Simulation summary

ScAlO3 (scandium aluminate) (No. 12), (100)-oriented surface, 6.2 Å thick layer by DFT-PBEsol → ionization potential 6.63 eV
SnSiO4 (P21/c), (010) surface, 6.8 Å film by PBEsol+D3 → ionization potential 7.72 eV
ordered Ag5PS4I1.5Cl0.5 (No. 8) by DFT-PBEsol → energy of mixing from Ag5PS4I2 and Ag5PS4Cl2 in the Amm2 structure -3.838 meV/atom
AlInMnO4 (No. 74) by DFT-PBE (remark: not the ground state) → largest spin moment on one atom 4.571 μB
(001) Ag2Mg surface (No. 71), 8.8 Å thick layer by PET-OMAD-S (machine-learned potential) → surface energy 1.26 J/m²
ZrAl3 (C2/m) by DFT-PBE → lattice constant a 5.679 Å, lattice constant b 5.679 Å, lattice constant c 9.117 Å
Al4ZnMnTe8 (No. 1), neutral interstitial Li atom (Li_{i}), 28-atom supercell by DFT-PBEsol → net spin moment of the cell 9 μB, largest spin moment on one atom 3.854 μB
2H-LiNbS2 (P63/mmc), (11-20) surface, 8.3 Å film by DFT (LDA) (remark: doubtful: the gap is so narrow that the bands may be crossed or inverted) → theoretical band gap 0.03 eV
(110) antifluorite magnesium silicide surface, 6.7 Å thick layer by DFT-HSE06 → theoretical band gap 0.29 eV [lab value: bulk Mg2Si (antifluorite, Fm-3m): band gap = 0.77 eV (0 K, indirect)]
(110) zincblende niobium mononitride surface, 13.5 Å thick layer by DFT-PBE → mean distance to the nearest neighbour 2.013 Å, distance between the film's outermost nuclei 12.01 Å, shortest distance between two atoms 1.942 Å
BiInSb2Te6 (Cm), sheet, 1 layer by PBE+D3(BJ) (remark: doubtful) → electron affinity 4.58 eV
CoZnBr4, isolated sheet by DFT-HSE06 → theoretical band gap 3.09 eV
(001) Li4NF surface (No. 88), 4.9 Å thick layer by DFT-HSE06 → theoretical smallest direct gap 1.515 eV
In5BN6 (Cm), neutral N interstitial, 36-atom cell, from the pure elements by PET-OMat-S (machine-learned potential) → formation energy 1.99 eV
CdCl2 (cadmium(II) chloride) (No. 166), isolated sheet, 5-layer-thick film by PBE+D3 → ionization potential 7.89 eV
ordered MgS0.75Te0.25 (No. 156), I dopant on a Te site (I_{Te}), 1 of 4 replaced by DFT-PBEsol (remark: doubtful: the moment doesn't fit the electron count, so bands are partly filled on this k-mesh) → theoretical widest gap near the Fermi level 1.002 eV, theoretical gap between filled and empty levels 0.000 eV
Bi2Pb3Sb4Te12, isolated sheet by DFT-PBE → mean electron effective mass 0.10 electron masses
AsN (arsenic nitride) (No. 36), isolated sheet, 1L by HSE06@PBE → ionization potential 5.67 eV
ReNbW2S8, isolated sheet by DFT (LDA) → theoretical band gap 1.76 eV
WMo2S6 (Cm), sheet, 2 layers by HSE06@PBE → theoretical smallest direct gap 2.201 eV
CsC8 (cesium graphite) (No. 191), (10-10)-oriented surface, 8.6 Å thick layer by DFT-PBEsol → density of states within about 0.2 eV of the Fermi level 0.523 states/eV per atom
PaS2 (Fm-3m) by DFT-r2SCAN → net magnetic moment 0.33 μB per atom
Mo2S3Te (Cm) by DFT (LDA) → hole mass (harmonic mean over directions) 0.999 m_e
Si6C5Ge (No. 25) by DFT-r2SCAN → density of states within about 0.4 eV of the Fermi level 0.073 states/eV per atom
Ba2OI2 (No. 72) by SevenNet-l3i5+D3(BJ) (machine-learned potential) → formation energy -2.44 eV per atom
AgLi2NaCl4 (No. 160) by DFT-PBE → mean electron effective mass 0.51 electron masses
W2MoNbSe8 (No. 25) by GFN1-xTB (tight binding) → bulk modulus 52 GPa
Ta2VO6 (P42/mnm) by DFT-PBEsol (remark: not the ground state; doubtful: the moment doesn't fit the electron count, so bands are partly filled on this k-mesh) → largest spin moment on one atom 2.186 μB
NbO2 (C2/m) by DFT-PBEsol → density of states within about 0.4 eV of the Fermi level 0.313 states/eV per atom
(0001) hexagonal sodium antimonide surface (No. 194), 14.2 Å thick layer by DFT-PBEsol → ionization potential 2.84 eV [lab value: Na3Sb (P63/mmc): ionisation energy = 3.1 eV (film, effective photoemission threshold of photocathode)]
ordered Si0.5Ge0.25Sn0.25 (No. 156) by DFT-PBE → lattice constant a 4.121 Å, lattice constant c 13.55 Å
TaZrHf2Se8 (No. 10), La dopant on a Hf site (La_{Hf}) (site 2 of 2), 1 of 4 replaced by rev-vdW-DF2 → density of states within about 0.4 eV of the Fermi level 0.346 states/eV per atom